Calculated properties

With r2SCAN+rVV10, we obtain for RbUSeS in R3m an intraband plasma frequency of 0.85 eV, a square root of the mean-square Fermi velocity of 3.15 ×10⁵ m/s, a ρλ of 242 ×10⁻¹⁶ Ω m², a lowest plasma frequency ωp of 0.21 eV, a maximum Drude plasma frequency of 1.03 eV and a product of bulk resistivity and mean free path (ρ0λ) along the optimal axis of 166 ×10⁻¹⁶ Ω m². With DFT-HSE06, we obtain for NiCm6Si2S14 in P3 a calculated band-gap energy of 2.9 eV. With DFT-r2SCAN, we obtain for Sc2PdCu in Fm-3m an average partial charge on scandium by Bader partitioning of 1.55 e, an average partial charge on palladium by Bader partitioning of -1.88 e and an average partial charge on copper by Bader partitioning of -1.22 e. With r2SCAN+rVV10, we obtain for BaYNiSe3 in Cmcm a total magnetic moment per atom of 0.0 μB per atom.